{"formula": "α-quartz SiO2(10-10) bearing 7.6 vicinal Si-OH per nm²", "case": "adsorbed product of the step O-H* + SiH3(NiPr2) → O-SiH3* + HNiPr2, adsorbate coverage of 0.76 per nm²", "xc": "r2SCAN on r2SCAN+rVV10 geometries", "remark": "the product may have lower forms", "change in vacuum level on adsorption (after minus before) [eV]": -0.13}